With DFT-r2SCAN, we obtain for CsSrPO4 (P21/m) a modulus of rigidity (G) of 7 GPa and an E of 21 GPa.